Simulation summary

Q: What does r2SCAN+rVV10 give for Zn–Ga–In–Si–O glass (27.9 at.% Zn, 11.7 at.% Ga, 2.7 at.% In, 2.7 at.% Si and 55 at.% O) (remark: a learned potential made the glass)?
A: The material density is 5.340 g cm⁻³, the elastic modulus is 96.4 GPa, the avg. CN of cations is 4.38, the average nearest-neighbor bond length is 1.954 Å and the energy of formation ΔE_f is -1.82 eV/atom.

Task: estimate the r2SCAN with HSE06's shift result for Hf–Ti–Zr–Y–O glass (10.6 at.% Hf, 9.2 at.% Ti, 9.2 at.% Zr, 5.1 at.% Y and 65.8 at.% O) (remark: a learned potential made the glass).
Answer: calculated optical band gap E_g from the Tauc plot 4.34 eV and refractive index n at λ = 633 nm 2.205

Q: What does r2SCAN meta-GGA give for amorphous Si5Se95 (remark: a learned potential made the glass)?
A: The static dielectric constant is 7.56.

Q: What does r2SCAN meta-GGA give for In–Hf–Ga–Sn–O glass (11.3 at.% In, 10.6 at.% Hf, 7.7 at.% Ga, 6.9 at.% Sn and 63.5 at.% O) (remark: a learned potential made the glass)?
A: The static dielectric constant is 15.2.

Task: estimate the r2SCAN+rVV10 result for Al–La–O glass (34 at.% Al, 6 at.% La and 60 at.% O) (remark: a learned potential made the glass).
Answer: material density 3.779 g cm⁻³, elastic modulus 127 GPa, avg. CN of cations 4.84, average nearest-neighbor bond length 1.954 Å and energy of formation ΔE_f -3.32 eV/atom

Task: estimate the r2SCAN+rVV10 result for Hf–Al–Y–Sc–O glass (14.8 at.% Hf, 9.6 at.% Al, 8.1 at.% Y, 4.4 at.% Sc and 63 at.% O) (remark: a learned potential made the glass).
Answer: material density 6.559 g cm⁻³, elastic modulus 135 GPa, avg. CN of cations 5.92, average nearest-neighbor bond length 2.099 Å and energy of formation ΔE_f -3.65 eV/atom

Task: estimate the r2SCAN with HSE06's shift result for amorphous Ge42As13Te45 (remark: a learned potential made the glass; this method failed a lab check: Tauc gap, between like materials).
Answer: calculated optical band gap E_g from the Tauc plot 0.384 eV

Q: What does r2SCAN meta-GGA give for Si–La–Ba–K–O glass (27 at.% Si, 4 at.% La, 2.9 at.% Ba, 2.2 at.% K and 64 at.% O) (remark: a learned potential made the glass)?
A: The static dielectric constant is 7.42.

Q: What does r2SCAN with HSE06's shift give for Zr–Si–Ti–O glass (16.7 at.% Zr, 12.3 at.% Si, 4.3 at.% Ti and 66.7 at.% O) (remark: a learned potential made the glass)?
A: The calculated optical band gap E_g from the Tauc plot is 4.82 eV and the refractive index n at λ = 633 nm is 1.929.

Q: What does r2SCAN+rVV10 give for GeSeS glass (atomic ratio Ge:Se:S = 22:66:12) (remark: a learned potential made the glass)?
A: The material density is 3.937 g cm⁻³, the elastic modulus is 13.4 GPa, the average CN is 2.44, the average nearest-neighbor bond length is 2.346 Å and the energy of formation ΔE_f is -0.127 eV/atom.

Task: estimate the r2SCAN+rVV10 result for Ge–Nb–O glass (15.7 at.% Ge, 15.1 at.% Nb and 69.2 at.% O) (remark: a learned potential made the glass).
Answer: material density 3.562 g cm⁻³, elastic modulus 45.1 GPa, avg. CN of cations 4.70, average nearest-neighbor bond length 1.852 Å and energy of formation ΔE_f -2.28 eV/atom

Task: estimate the r2SCAN+rVV10 result for Al–Si–O glass (28.1 at.% Al, 9.9 at.% Si and 62 at.% O) (remark: a learned potential made the glass).
Answer: material density 2.899 g cm⁻³, elastic modulus 126 GPa, avg. CN of cations 4.44, average nearest-neighbor bond length 1.771 Å and energy of formation ΔE_f -3.12 eV/atom

Task: estimate the r2SCAN with HSE06's shift result for GeTeSe glass (atomic ratio Ge:Te:Se = 9:30:61) (remark: a learned potential made the glass).
Answer: refractive index n at λ = 1550 nm 3.371

Task: estimate the r2SCAN with HSE06's shift result for Si–Ca–O–N glass (29.2 at.% Si, 7.3 at.% Ca, 59 at.% O and 4.4 at.% N) (remark: a learned potential made the glass).
Answer: calculated optical band gap E_g from the Tauc plot 6.17 eV and refractive index n at λ = 633 nm 1.578

Q: What does r2SCAN+rVV10 give for GeSbTe glass (atomic ratio Ge:Sb:Te = 42:14:44) (remark: a learned potential made the glass)?
A: The material density is 5.602 g cm⁻³, the elastic modulus is 31.4 GPa, the average CN is 3.04, the average nearest-neighbor bond length is 2.714 Å and the energy of formation ΔE_f is 0.0704 eV/atom.

Q: What does r2SCAN with HSE06's shift give for amorphous Si71B29 oxide (remark: a learned potential made the glass)?
A: The calculated optical band gap E_g from the Tauc plot is 8.21 eV and the refractive index n at λ = 633 nm is 1.457.

Q: What does r2SCAN with HSE06's shift give for Zn–Sn–Zr–Al–O glass (11.1 at.% Zn, 10.7 at.% Sn, 8.4 at.% Zr, 8.1 at.% Al and 61.6 at.% O) (remark: a learned potential made the glass)?
A: The refractive index n at λ = 633 nm is 1.978.

Task: estimate the a learned potential result for GeSiSbSe glass (atomic ratio Ge:Si:Sb:Se = 29:13:17:41).
Answer: mass density ρ_m 4.453 g cm⁻³, number density of atoms 34.47 atoms/nm³ and mean coordination number (MCN) 3.076

Task: estimate the r2SCAN with HSE06's shift result for Ta–Al–O glass (26.5 at.% Ta, 2.9 at.% Al and 70.6 at.% O) (remark: a learned potential made the glass).
Answer: calculated optical band gap E_g from the Tauc plot 4.70 eV and refractive index n at λ = 633 nm 2.053

Q: What does r2SCAN with HSE06's shift give for Zn–Ga–Sn–Ge–O glass (14.5 at.% Zn, 12.9 at.% Ga, 10.1 at.% Sn, 2.8 at.% Ge and 59.7 at.% O) (remark: a learned potential made the glass)?
A: The refractive index n at λ = 633 nm is 1.985.

Q: What does r2SCAN with HSE06's shift give for Y–Hf–Al–O–N glass (18.9 at.% Y, 15.6 at.% Hf, 6.6 at.% Al, 38.3 at.% O and 20.6 at.% N) (remark: a learned potential made the glass)?
A: The calculated optical band gap E_g from the Tauc plot is 3.67 eV and the refractive index n at λ = 633 nm is 2.211.

Task: estimate the r2SCAN meta-GGA result for Hf–Zr–Al–O glass (17 at.% Hf, 10 at.% Zr, 7.6 at.% Al and 65.4 at.% O) (remark: a learned potential made the glass).
Answer: static dielectric constant 19.1

Task: estimate the r2SCAN+rVV10 result for Hf–Si–Al–Te–O glass (26.2 at.% Hf, 3 at.% Si, 1.7 at.% Al, 2.7 at.% Te and 66.4 at.% O) (remark: a learned potential made the glass).
Answer: material density 8.201 g cm⁻³, elastic modulus 135 GPa, avg. CN of cations 5.95, average nearest-neighbor bond length 2.061 Å and energy of formation ΔE_f -3.41 eV/atom

Task: estimate the r2SCAN with HSE06's shift result for Si–Ca–O–N glass (35.6 at.% Si, 4.4 at.% Ca, 28.8 at.% O and 31.2 at.% N) (remark: a learned potential made the glass).
Answer: calculated optical band gap E_g from the Tauc plot 5.04 eV and refractive index n at λ = 633 nm 1.811

Task: estimate the r2SCAN+rVV10 result for La–Ti–W–O glass (14.9 at.% La, 10.3 at.% Ti, 8 at.% W and 66.8 at.% O) (remark: a learned potential made the glass).
Answer: material density 5.966 g cm⁻³, elastic modulus 82.6 GPa, avg. CN of cations 6.43, average nearest-neighbor bond length 2.232 Å and energy of formation ΔE_f -3.26 eV/atom

Q: What does r2SCAN with HSE06's shift give for GeSbTe glass (atomic ratio Ge:Sb:Te = 24:46:30) (remark: a learned potential made the glass)?
A: The refractive index n at λ = 1550 nm is 5.472.

Q: What does r2SCAN with HSE06's shift give for Hf–Zr–O–N glass (19.8 at.% Hf, 17.6 at.% Zr, 38.2 at.% O and 24.4 at.% N) (remark: a learned potential made the glass)?
A: The calculated optical band gap E_g from the Tauc plot is 3.28 eV and the refractive index n at λ = 633 nm is 2.453.

Task: estimate the r2SCAN meta-GGA result for Y–Zr–Hf–O glass (14.7 at.% Y, 13.6 at.% Zr, 7.5 at.% Hf and 64.2 at.% O) (remark: a learned potential made the glass).
Answer: static dielectric constant 20.4

Q: What does r2SCAN meta-GGA give for CoGaNiB glass (atomic ratio Co:Ga:Ni:B = 53:19:18:10) (remark: a learned potential made the glass)?
A: The material density is 8.490 g cm⁻³, the average CN is 12.1, the average nearest-neighbor bond length is 2.487 Å and the energy of formation ΔE_f is -0.0221 eV/atom.

Q: What does r2SCAN+rVV10 give for amorphous Sb40S30Se30 (remark: a learned potential made the glass)?
A: The material density is 4.668 g cm⁻³, the elastic modulus is 19.6 GPa, the average CN is 2.56, the average nearest-neighbor bond length is 2.576 Å and the energy of formation ΔE_f is -0.205 eV/atom.

Task: estimate the r2SCAN with HSE06's shift result for amorphous Ge27Si22Se27Te24 (remark: a learned potential made the glass).
Answer: refractive index n at λ = 1550 nm 3.303

Task: estimate the r2SCAN meta-GGA result for WAlIrN glass (atomic ratio W:Al:Ir:N = 41:13:13:33) (remark: a learned potential made the glass).
Answer: material density 13.45 g cm⁻³, average CN 8.71, average nearest-neighbor bond length 2.589 Å and energy of formation ΔE_f -0.185 eV/atom